Computed values

Task: estimate the r2SCAN+rVV10 result for the clean HfN(100) surface after uptake of 9.8 F atoms/nm² (0.81 nm² surface cell) (remark: a rebuilt layer, which a real surface needn't reach; r2SCAN+rVV10's magnetism here may be an artefact).
Answer: electronic work function 5.12 eV and modification-induced work function change, ΔΦ 2.67 eV